Relaxed structures from a DFT study of these cases:
- a P vacancy with added F near the interface of Al2O3 on In-terminated InP(001)
- a P vacancy near the interface of Al2O3 on In-terminated InP(001)

They can include metastable forms and reference structures, such as a clean host or a free molecule. Learned potentials proposed many of the starting structures, and made any amorphous part.

A periodic cell (Al58FH2In56O98P47, charge -2), relaxed in r2SCAN:
262
Lattice="11.8136 0 0 0 11.8136 0 0.3338 0.4991 31.6408" pbc="T T T"
In 6.453 5.715 0.002
In 0.504 0.136 0.076
In 8.991 3.059 0.147
O 7.905 10.855 0.092
In 2.763 3.309 0.22
In 11.5 6.309 0.162
In 6.079 0.043 0.425
In 8.931 9.24 0.913
In 2.944 9.092 1.009
P 4.535 4.743 1.548
P 7.433 1.773 1.706
P 10.308 4.643 1.694
P 1.566 1.706 1.818
P 1.373 7.399 1.842
P 7.334 7.482 1.764
P 10.662 10.775 1.868
P 4.575 10.633 2.042
In 8.991 0.304 3.228
In 0.039 3.191 3.2
In 5.921 3.274 3.161
In 3.087 6.061 3.232
In 8.87 6.09 3.264
In 0.069 9.103 3.331
In 3 0.327 3.401
In 6.004 8.984 3.386
P 1.59 4.595 4.698
P 7.418 4.628 4.75
P 10.394 7.566 4.724
P 7.54 10.554 4.697
P 4.578 1.766 4.753
P 10.411 1.761 4.761
P 4.46 7.563 4.791
P 1.588 10.543 4.8
In 0.074 0.233 6.233
In 6.04 0.212 6.202
In 0.116 6.102 6.185
In 8.965 9.07 6.239
In 3.056 3.168 6.263
In 8.932 3.195 6.257
In 5.987 6.111 6.268
In 3.042 9.077 6.299
P 1.583 1.674 7.713
P 7.496 1.675 7.709
P 4.534 4.63 7.74
P 10.453 4.655 7.691
P 1.567 7.56 7.702
P 7.485 7.598 7.712
P 10.444 10.536 7.708
P 4.562 10.558 7.698
In 3.059 0.18 9.216
In 8.982 0.21 9.209
In 0.117 3.176 9.202
In 6.052 3.166 9.223
In 3.05 6.102 9.22
In 8.991 6.128 9.207
In 11.909 9.034 9.202
In 6.002 9.066 9.216
P 4.547 1.687 10.638
P 10.473 1.681 10.661
P 7.555 4.64 10.685
P 1.571 4.653 10.687
P 10.488 7.545 10.713
P 4.548 7.557 10.676
P 1.585 10.476 10.659
P 7.512 10.525 10.659
In 6.049 0.233 12.119
In 3.073 3.157 12.146
In 0.148 0.192 12.151
In 9.108 3.224 12.202
In 6.037 6.088 12.191
In 2.985 8.928 12.186
In 8.976 9.027 12.152
In 0.141 6.087 12.302
P 7.542 1.752 13.547
P 4.524 10.495 13.455
P 1.556 1.726 13.575
P 4.504 4.663 13.62
P 10.411 10.54 13.604
P 7.571 7.529 13.665
P 10.627 4.522 13.83
P 1.653 7.469 13.837
In 3.12 0.237 14.893
In 6.006 3.176 15.03
In 6.024 9.125 14.961
In 8.95 0.269 15.066
In 11.867 9.042 15.094
In 9.075 6.015 15.2
In 0.368 3.118 15.616
In 3.007 5.73 15.559
P 4.619 1.58 16.44
P 4.677 7.572 16.437
P 1.5 10.725 16.384
P 7.193 10.842 16.422
P 7.486 4.567 16.635
P 10.393 1.539 16.701
P 10.429 7.615 16.721
F 11.539 4.808 17.151
In 2.797 3.123 17.354
In 2.978 9.015 17.453
In 8.738 9.244 17.5
In 6.378 6.449 17.937
In 8.891 2.971 18.141
In 0.367 0.421 18.18
In 5.973 0.449 18.391
O 1.431 7.88 18.38
In 11.869 6.319 18.542
O 7.347 8.111 18.632
O 1.476 2.072 18.756
O 7.725 1.419 19.128
O 4.22 3.331 19.062
O 2.642 10.105 19.306
H 9.541 4.02 19.358
O 8.569 10.286 19.372
O 3.368 6.058 19.634
O 4.263 0.658 19.744
Al 1.265 8.998 19.72
O 5.572 10.204 19.834
O 0.657 4.673 19.867
Al 4.523 4.82 19.892
O 6.038 5.79 19.938
Al 7.097 9.309 19.917
O 11.364 9.332 19.992
O 11.521 11.776 20.127
Al 1.053 2.978 20.173
Al 10.053 10.68 20.31
Al 3.939 10.818 20.3
Al 4.246 2.249 20.646
O 11.556 6.935 20.664
Al 7.89 1.434 20.919
O 11.359 2.498 20.988
O 6.159 2.191 21.081
Al 3.029 6.816 21.112
O 2.152 8.307 21.108
O 2.492 2.943 21.219
O 9.471 0.48 21.325
Al 0.38 5.5 21.387
O 7.097 8.23 21.388
O 4.664 4.038 21.514
Al 6.125 6.708 21.491
Al 10.879 8.371 21.516
O 9.497 9.587 21.622
O 8.45 3.071 21.687
Al 11.32 0.816 21.769
O 3.117 10.641 21.986
Al 10.182 3.265 22.104
Al 6.594 3.693 22.067
O 2.046 5.662 22.117
O 4.472 6.93 22.131
O 7.23 11.979 22.119
O 4.18 1.206 22.305
O 10.852 4.893 22.397
O 1.169 0.902 22.548
Al 3.001 4.078 22.546
O 6.836 5.449 22.537
Al 2.082 9.256 22.619
Al 5.86 1.104 22.744
O 9.781 7.418 22.662
Al 8.382 8.587 22.681
O 0.26 9.071 22.69
Al 8.878 11.533 22.984
Al 2.791 12.146 22.965
O 10.769 11.494 23.228
O 10.898 2.322 23.436
O 6.396 2.702 23.532
Al 10.17 6.026 23.635
O 1.544 3.73 23.752
O 4.082 4.745 23.838
O 2.81 8.102 23.786
Al 0.956 2.048 23.933
Al 3.753 6.564 23.932
O 8.454 10.005 23.863
O 7.529 7.717 24.039
Al 11.698 10.244 23.982
O 8.727 1.131 24.136
Al 7.143 6.022 24.228
O 1.709 10.33 24.251
O 8.851 5.203 24.442
O 2.721 1.22 24.529
O 6.042 0.457 24.553
O 11.644 6.36 24.591
Al 7.219 1.764 24.754
Al 1.109 5.099 24.855
O 5.233 6.838 24.854
Al 10.205 1.639 25.066
Al 2.329 8.971 25.25
Al 8.106 8.967 25.289
O 11.995 1.437 25.399
Al 4.954 4.562 25.363
O 6.696 4.769 25.408
O 2.549 5.939 25.379
O 10.924 9.569 25.413
O 6.29 9.579 25.583
O 9.38 7.599 25.763
Al 8.425 4.133 25.886
Al 11.294 7.765 25.868
Al 3.633 1.389 26.035
O 10.121 3.316 25.977
Al 5.346 8.167 26.037
Al 6.015 11.264 26.019
O 4.539 2.967 26.11
O 7.725 2.501 26.221
O 0.972 4.275 26.442
O 1.177 8.31 26.388
O 3.666 8.742 26.365
O 9.666 0.467 26.466
O 4.507 11.81 26.73
O 8.527 9.731 26.898
Al 10.205 10.525 26.875
Al 0.703 0.971 26.973
O 4.444 5.321 27.004
Al 2.562 5.077 27.126
Al 11.347 3.58 27.229
O 11.037 6.525 27.193
Al 9.272 6.642 27.234
O 6.503 7.461 27.239
O 12.012 11.173 27.232
O 2.342 1.43 27.294
O 8.582 5.049 27.432
O 6.881 12.08 27.387
Al 8.364 1.291 27.56
Al 2.546 8.074 27.745
Al 4.765 3.635 27.873
O 11.495 1.984 28.034
O 1.877 6.411 28.104
Al 7.61 8.863 28.25
Al 5.504 6.321 28.256
O 3.022 3.781 28.355
O 10.769 9.421 28.409
Al 12.036 6.12 28.549
O 4.104 7.534 28.547
Al 5.349 12.148 28.518
O 4.847 2.06 28.601
O 6.108 4.62 28.638
O 6.042 9.687 28.63
O 8.504 2.672 28.736
O 8.796 7.474 28.658
O 11.627 4.417 28.814
Al 0.371 10.358 28.761
Al 3.029 1.907 28.922
Al 7.837 4.251 28.901
O 1.961 9.515 28.855
O 9.188 12.124 29.012
O 3.653 11.932 29.327
Al 10.641 1.209 29.41
Al 5.134 8.546 29.568
Al 9.975 8.401 29.67
O 11.429 7.097 29.802
O 8.439 9.545 29.755
O 6.087 7.086 29.923
O 11.771 11.698 29.897
Al 2.989 10.493 29.971
Al 8.025 11.216 29.982
O 6.424 12.031 30.008
O 1.713 2.139 30.133
Al 0.551 3.487 30.164
O 8.106 4.83 30.603
O 10.892 2.475 30.714
O 4.139 9.363 30.714
H 4.27 3.011 30.84
O 1.275 4.732 31.179
O 10.371 8.466 31.416
O 2.1 10.833 31.44

A periodic cell (Al58FH2In56O98P47), relaxed in r2SCAN:
262
Lattice="11.8136 0 0 0 11.8136 0 0.3338 0.4991 31.6408" pbc="T T T"
In 0.499 0.159 0.058
In 8.969 3.073 0.137
O 7.874 10.869 0.104
In 2.743 3.329 0.223
In 11.502 6.301 0.157
In 6.05 0.06 0.426
In 8.907 9.242 0.889
In 2.916 9.101 0.978
P 4.503 4.773 1.549
P 7.4 1.798 1.699
P 10.272 4.661 1.692
P 1.529 1.732 1.819
P 1.345 7.422 1.84
P 7.295 7.503 1.756
P 10.63 10.796 1.845
P 4.531 10.649 2.029
In 5.881 3.293 3.143
In 8.953 0.319 3.198
In 11.802 3.212 3.191
In 3.05 6.089 3.224
In 8.829 6.109 3.246
In 11.842 9.126 3.304
In 2.958 0.34 3.385
In 5.959 9.004 3.367
P 4.528 1.79 4.742
P 1.53 4.635 4.694
P 7.367 4.656 4.742
P 10.346 7.597 4.711
P 7.49 10.583 4.686
P 10.351 1.784 4.756
P 4.408 7.596 4.792
P 1.534 10.568 4.793
In 5.988 0.238 6.179
In 11.827 0.256 6.205
In 2.989 3.191 6.223
In 8.863 3.215 6.237
In 5.93 6.135 6.242
In 11.872 6.145 6.172
In 8.914 9.099 6.209
In 2.981 9.106 6.283
P 1.517 1.704 7.694
P 7.42 1.708 7.718
P 4.454 4.658 7.713
P 10.388 4.683 7.675
P 1.487 7.619 7.72
P 7.423 7.633 7.691
P 4.493 10.599 7.691
P 10.376 10.575 7.699
In 2.994 0.231 9.186
In 8.912 0.235 9.189
In 5.932 3.186 9.193
In 11.847 3.189 9.16
In 2.966 6.121 9.174
In 8.926 6.164 9.158
In 5.94 9.103 9.171
In 11.836 9.113 9.209
P 7.461 4.667 10.627
P 4.466 7.584 10.625
P 7.414 10.576 10.647
P 4.44 1.726 10.679
P 10.404 1.708 10.663
P 1.493 4.657 10.665
P 10.394 7.599 10.689
P 1.491 10.608 10.693
In 5.964 0.267 12.123
In 8.947 3.209 12.127
In 5.985 6.135 12.097
In 2.935 9.018 12.07
In 8.88 9.086 12.11
In 11.881 0.318 12.242
In 2.919 3.161 12.166
In 11.835 6.083 12.196
P 4.42 10.529 13.456
P 7.458 1.76 13.589
P 4.518 4.604 13.554
P 7.425 7.606 13.612
P 10.345 10.565 13.574
P 10.397 4.605 13.708
P 1.508 7.576 13.669
P 1.434 1.89 13.816
In 2.933 11.967 14.915
In 3.258 6.237 14.967
In 5.964 9.208 14.967
In 8.97 0.315 15.056
In 5.963 3.194 15.115
In 8.895 6.107 15.113
In 11.681 9 15.084
In 11.795 3.415 15.593
P 4.819 1.223 16.312
P 1.372 10.585 16.397
P 7.412 10.678 16.425
P 4.651 7.66 16.503
F 2.595 5.081 16.622
P 7.449 4.571 16.657
P 10.478 7.38 16.661
P 10.404 1.563 16.757
In 2.814 8.899 17.603
In 8.886 9.035 17.605
In 0.689 5.498 17.722
In 6.327 6.421 17.975
In 3.369 1.995 18.055
In 8.853 2.968 18.195
In 0.322 12.041 18.238
O 1.319 7.507 18.28
In 6.266 11.966 18.39
O 7.292 8.103 18.65
O 1.444 1.96 18.74
O 2.813 10.182 19.15
O 7.769 1.393 19.177
O 4.503 3.257 19.182
H 9.574 4.062 19.321
O 8.548 10.275 19.366
O 3.452 5.989 19.603
O 4.201 0.75 19.698
O 0.699 4.601 19.757
Al 0.751 8.197 19.768
O 5.68 10.361 19.828
O 11.124 9.206 19.911
Al 7.114 9.302 19.949
Al 4.611 4.782 19.962
O 6.103 5.77 19.979
Al 1.093 2.919 20.181
Al 3.943 10.859 20.25
O 11.525 11.677 20.18
Al 10.007 10.671 20.341
Al 4.383 2.231 20.819
O 11.672 7.028 20.797
O 2.15 8.26 20.925
Al 7.917 1.411 20.983
O 11.386 2.464 20.955
Al 3.066 6.783 21.063
O 6.214 2.148 21.166
O 2.561 2.916 21.186
O 9.49 0.484 21.334
Al 0.397 5.472 21.267
O 7.073 8.25 21.416
Al 6.151 6.697 21.528
O 4.715 4.005 21.587
Al 10.776 8.396 21.6
O 8.48 3.068 21.698
O 9.434 9.649 21.698
Al 11.338 0.8 21.805
O 3.133 10.61 21.906
O 2.06 5.61 22.016
Al 10.218 3.252 22.085
Al 6.661 3.671 22.141
O 4.483 6.915 22.104
O 7.264 11.93 22.154
O 4.232 1.096 22.34
O 10.86 4.9 22.301
Al 2.075 9.227 22.447
O 1.205 0.895 22.539
Al 3.003 4.081 22.554
O 6.861 5.443 22.568
O 0.258 9.123 22.627
O 9.711 7.413 22.658
Al 8.326 8.615 22.746
Al 5.908 1.04 22.834
Al 8.904 11.505 23.019
Al 2.789 12.045 23.01
O 10.787 11.5 23.239
O 10.934 2.309 23.406
O 6.426 2.675 23.588
Al 10.18 6.004 23.588
O 1.553 3.736 23.73
O 2.775 8.096 23.673
O 4.073 4.756 23.846
Al 1.008 2.039 23.937
Al 3.745 6.574 23.937
O 8.451 10.011 23.928
Al 11.75 10.271 23.972
O 8.755 1.139 24.14
O 7.505 7.731 24.076
O 1.772 10.384 24.158
Al 7.158 6.031 24.256
O 8.868 5.208 24.428
O 2.742 1.227 24.527
O 11.638 6.362 24.547
O 6.09 0.433 24.598
Al 7.259 1.748 24.813
Al 1.111 5.112 24.839
O 5.23 6.85 24.844
Al 10.231 1.651 25.068
Al 2.349 8.982 25.151
O 2.539 5.981 25.346
Al 8.102 8.973 25.342
O 12.017 1.443 25.391
Al 4.969 4.562 25.359
O 6.713 4.775 25.419
O 10.951 9.589 25.385
O 6.301 9.585 25.614
O 9.387 7.623 25.767
Al 11.303 7.782 25.839
O 10.151 3.337 25.95
Al 8.454 4.147 25.888
Al 5.354 8.17 26.038
Al 3.638 1.403 26.05
O 4.553 2.973 26.111
Al 6.027 11.258 26.073
O 7.758 2.521 26.254
O 1.196 8.338 26.305
O 3.671 8.772 26.279
O 0.989 4.296 26.425
O 9.68 0.488 26.473
O 4.515 11.83 26.752
O 8.548 9.754 26.924
Al 10.226 10.543 26.87
Al 0.705 0.997 26.982
O 4.446 5.337 26.981
Al 2.57 5.107 27.115
Al 11.36 3.613 27.222
O 11.062 6.555 27.174
Al 9.295 6.664 27.239
O 6.54 7.463 27.22
O 12.02 11.193 27.217
O 2.344 1.458 27.299
O 8.618 5.064 27.429
O 6.889 12.111 27.411
Al 8.384 1.306 27.587
Al 2.555 8.121 27.678
Al 4.768 3.661 27.869
O 11.494 2.018 28.028
O 1.892 6.46 28.068
Al 5.521 6.338 28.231
Al 7.641 8.876 28.274
O 3.026 3.817 28.351
O 10.787 9.44 28.409
Al 12.059 6.161 28.537
O 4.131 7.588 28.459
Al 5.346 12.196 28.536
O 4.845 2.099 28.616
O 6.127 4.638 28.607
O 6.079 9.696 28.641
O 8.818 7.487 28.67
O 8.551 2.697 28.758
O 11.647 4.456 28.801
O 1.975 9.55 28.807
Al 0.38 10.391 28.753
Al 3.026 1.946 28.93
Al 7.853 4.272 28.895
O 9.184 12.14 29.027
O 3.652 11.97 29.339
Al 10.626 1.252 29.407
Al 5.13 8.563 29.545
Al 10.002 8.417 29.678
O 11.458 7.131 29.796
O 8.466 9.561 29.781
O 6.056 7.088 29.91
Al 2.987 10.516 29.947
O 11.771 11.741 29.877
Al 8.015 11.229 29.99
O 6.416 12.054 30.014
O 1.712 2.183 30.139
Al 0.541 3.524 30.163
O 8.09 4.854 30.602
O 10.888 2.512 30.714
O 4.124 9.372 30.688
H 4.264 3.034 30.858
O 1.258 4.77 31.186
O 10.367 8.453 31.433
O 2.075 10.841 31.408
In 6.763 6.23 31.632

A periodic cell (Al58FH2In56O98P47, charge -2), relaxed in r2SCAN:
262
Lattice="11.8136 0 0 0 11.8136 0 0.3338 0.4991 31.6408" pbc="T T T"
In 0.374 0.129 0.021
In 6.405 5.59 0.028
O 7.521 10.617 0.026
In 11.613 6.182 0.196
In 5.939 0.097 0.332
In 9 3.056 0.266
In 2.707 3.196 0.253
In 8.806 9.119 0.643
In 2.868 9.113 0.911
P 4.44 4.686 1.529
P 7.343 1.742 1.668
P 10.282 4.646 1.75
P 7.24 7.424 1.693
P 10.478 10.708 1.704
P 1.423 1.651 1.808
P 1.36 7.42 1.826
P 4.461 10.664 1.971
In 8.883 0.237 3.144
In 5.824 3.227 3.137
In 11.754 3.146 3.22
In 3.024 6.063 3.204
In 8.768 6.089 3.231
In 11.736 9.107 3.212
In 5.898 8.979 3.264
In 2.87 0.285 3.372
P 1.478 4.617 4.647
P 7.401 10.544 4.621
P 10.253 1.722 4.71
P 4.433 1.755 4.707
P 7.293 4.629 4.7
P 4.363 7.593 4.732
P 10.275 7.589 4.659
P 1.415 10.528 4.739
In 5.9 0.201 6.13
In 11.785 6.109 6.118
In 11.735 0.226 6.18
In 2.924 3.193 6.197
In 8.783 3.179 6.199
In 5.856 6.12 6.203
In 2.89 9.079 6.223
In 8.825 9.08 6.162
P 1.408 1.728 7.619
P 7.315 1.691 7.65
P 10.279 4.679 7.618
P 1.406 7.575 7.636
P 7.325 7.632 7.632
P 4.39 10.585 7.622
P 10.266 10.561 7.648
P 4.38 4.661 7.676
In 8.792 0.229 9.145
In 2.896 0.265 9.098
In 11.748 3.204 9.123
In 8.792 6.149 9.125
In 11.727 9.047 9.112
In 5.838 9.098 9.131
In 5.86 3.181 9.163
In 2.888 6.131 9.153
P 1.396 10.572 10.491
P 4.348 1.727 10.601
P 10.261 1.737 10.58
P 1.394 4.678 10.609
P 7.309 4.705 10.613
P 4.37 7.613 10.592
P 10.254 7.603 10.611
P 7.3 10.576 10.599
In 2.843 9.109 12.004
In 11.709 11.975 12.005
In 5.85 0.275 12.093
In 2.885 3.223 12.111
In 8.828 3.262 12.088
In 11.771 6.176 12.134
In 8.749 9.074 12.092
In 5.782 6.135 12.169
P 1.387 1.628 13.425
P 7.291 1.835 13.513
P 1.363 7.762 13.521
P 4.355 10.541 13.461
P 10.134 10.648 13.519
P 10.336 4.657 13.636
P 4.21 4.764 13.646
P 7.332 7.588 13.607
In 2.898 12.031 14.931
In 11.51 2.771 14.97
In 5.807 3.32 15.008
In 5.825 9.14 15.012
In 11.534 9.09 14.981
In 8.704 0.366 15.064
In 2.433 6.053 15.24
In 8.888 6.173 15.16
F 1.349 3.259 16.129
P 4.522 1.571 16.368
P 4.492 7.518 16.445
P 1.317 10.618 16.357
P 7.113 10.793 16.483
P 7.386 4.598 16.599
P 10.332 1.389 16.69
P 10.425 7.557 16.664
In 2.855 9.015 17.544
In 8.757 9.196 17.509
In 3.009 3.003 17.699
In 6.31 6.491 17.918
In 8.89 2.957 18.035
In 1.986 5.515 18.159
In 5.997 0.569 18.31
O 1.498 7.576 18.398
O 7.327 8.102 18.634
In 1.066 11.717 18.637
O 1.631 1.874 18.914
O 7.745 1.446 19.134
O 4.61 3.227 19.223
H 9.569 3.998 19.24
O 2.693 10.36 19.181
O 8.578 10.238 19.429
O 3.536 5.976 19.723
O 4.436 0.64 19.792
Al 0.806 8.187 19.845
O 0.841 4.591 19.908
Al 7.106 9.271 19.947
Al 4.76 4.75 20.013
O 6.162 5.829 19.99
O 11.17 9.173 19.983
O 5.535 10.011 19.958
Al 1.186 2.889 20.268
Al 4.01 10.8 20.299
O 11.639 11.605 20.3
Al 10.055 10.657 20.351
Al 4.421 2.188 20.769
Al 7.969 1.409 20.929
O 11.792 7.044 20.938
O 11.445 2.453 20.998
O 2.255 8.31 20.967
O 6.272 2.151 21.197
Al 3.184 6.847 21.178
O 9.548 0.489 21.316
O 2.667 2.94 21.282
Al 0.519 5.476 21.364
O 7.216 8.226 21.445
Al 6.259 6.716 21.548
O 4.831 4.047 21.646
O 8.54 3.069 21.703
Al 10.832 8.416 21.663
Al 11.381 0.793 21.817
O 9.517 9.711 21.81
O 3.144 10.659 21.941
Al 10.274 3.257 22.088
O 2.188 5.67 22.118
O 7.326 11.929 22.145
Al 6.733 3.667 22.151
O 4.611 6.992 22.192
O 10.945 4.898 22.335
O 4.285 1.13 22.375
Al 2.111 9.284 22.474
O 1.238 0.936 22.569
Al 3.139 4.117 22.611
O 6.989 5.445 22.574
O 9.773 7.43 22.733
O 0.309 9.159 22.677
Al 5.974 1.067 22.798
Al 8.375 8.629 22.803
Al 8.935 11.478 23.015
Al 2.835 12.115 23.02
O 10.809 11.558 23.309
O 10.979 2.361 23.451
O 6.504 2.694 23.611
Al 10.305 6.001 23.597
O 2.805 8.151 23.707
O 1.634 3.781 23.784
O 4.178 4.871 23.886
Al 1.043 2.09 23.954
Al 3.817 6.672 23.997
O 8.437 10.007 24.011
Al 11.778 10.317 23.997
O 7.518 7.709 24.128
O 8.794 1.128 24.162
Al 7.409 5.981 24.224
O 1.784 10.47 24.177
O 9.019 5.161 24.443
O 2.779 1.321 24.53
O 6.132 0.431 24.568
O 11.736 6.381 24.571
Al 7.303 1.742 24.82
Al 1.199 5.132 24.898
Al 10.29 1.628 25.053
O 5.139 6.91 25.126
Al 2.355 9.089 25.143
O 12.068 1.458 25.413
Al 5.048 4.821 25.428
O 2.624 5.985 25.444
Al 8.08 8.939 25.426
O 10.994 9.589 25.397
O 6.824 4.864 25.455
O 9.444 7.583 25.811
Al 11.361 7.794 25.849
O 6.299 9.577 25.805
Al 8.536 4.111 25.912
Al 3.648 1.566 26.041
O 10.203 3.306 25.968
Al 5.986 11.287 26.028
O 4.564 3.152 26.127
O 7.779 2.506 26.294
O 1.244 8.356 26.287
O 3.645 9.041 26.271
Al 5.283 8.22 26.355
O 9.725 0.453 26.483
O 1.038 4.35 26.498
O 4.518 11.97 26.722
Al 10.301 10.52 26.887
Al 0.724 1.044 27.021
O 8.651 9.699 26.998
O 4.565 5.435 27.144
Al 2.661 5.18 27.163
O 11.189 6.564 27.192
O 12.073 11.222 27.223
O 2.355 1.582 27.301
Al 11.392 3.635 27.251
Al 9.423 6.61 27.274
O 6.791 7.494 27.35
O 6.866 12.089 27.375
O 8.771 4.997 27.465
Al 8.404 1.198 27.561
Al 2.594 8.265 27.628
Al 4.833 3.742 27.886
O 11.498 2.046 28.065
O 2.065 6.572 28.123
O 4.433 7.879 28.165
Al 5.762 6.312 28.264
O 3.085 3.909 28.41
Al 7.922 8.753 28.372
O 10.924 9.383 28.4
Al 5.324 0.526 28.471
Al 0.401 6.181 28.542
O 4.851 2.196 28.62
O 6.319 4.581 28.58
O 8.823 2.601 28.753
O 11.69 4.499 28.828
O 9.035 7.371 28.771
O 2.014 9.622 28.775
Al 0.403 10.462 28.781
Al 3.031 2.041 28.934
Al 8.028 4.169 28.918
O 6.521 9.691 29.035
O 9.049 12.016 29.022
O 3.657 12.036 29.286
Al 10.401 1.342 29.367
Al 5.279 8.591 29.578
Al 10.25 8.335 29.739
O 11.716 7.167 29.825
O 11.653 11.807 29.843
O 8.79 9.48 29.907
Al 3.025 10.573 29.899
Al 7.787 11.001 29.879
O 6.356 12.163 29.926
O 5.941 6.981 29.966
O 1.719 2.217 30.142
Al 0.506 3.508 30.18
O 8.139 4.757 30.622
O 4.147 9.391 30.604
O 10.853 2.519 30.743
H 4.27 2.831 30.967
O 1.255 4.731 31.22
O 2.041 10.858 31.317
O 10.474 8.261 31.524
